Computed values

WC predicts that the (100) surface of monoclinic ordered Hf₀.₅Zr₀.₅O₂ (space group P2₁) (10.2 Å film) has an electron affinity of 3.69 eV. PBEsol+D3 predicts that a 2D sheet of monoclinic Bi₃SbTe₆ (space group Cm) (1 layer) has an electron affinity of 4.14 eV. In experiments on ZnS (phase not stated), the electron affinity is 3.8 eV. DFT-PBE gives the (11-20) surface of 9R-zinc(II) sulfide (5.6 Å film) an electron affinity of 3.34 eV. HSE06@PBE gives the (100) surface of monoclinic palladium diphosphide (space group C2/c) (5.9 Å film) (remark: doubtful: the step to a band edge, which was taken from another method's bands, may not hold here) an electron affinity of 4.86 eV. DFT-PBE predicts that the (11-20) surface of CdHgS2 (space group R3m) (6.2 Å film) has an electron affinity of 4.34 eV. HSEsol predicts that a 2D sheet of rhombohedral SnSb₂Te₄ (space group R-3m) (2 layers) has an electron affinity of 4.54 eV. r²SCAN+D3(BJ)-ATM predicts that the (11-20) surface of RbO3Br (space group R3m) (12.3 Å film) has an electron affinity of 2.34 eV. DFT-PBE predicts that a 2D sheet of monoclinic HfPt₃Se₈ (space group P2/m) (2 layers) has an electron affinity of 4.71 eV.